BH2 adsorbate on Ru(10-15) | RPBE//rev-vdW-DF2 (remark: the same calculation in rev-vdW-DF2 missed its lab check) | formation energy referenced to gas-phase BH3 and H2 -2.20 eV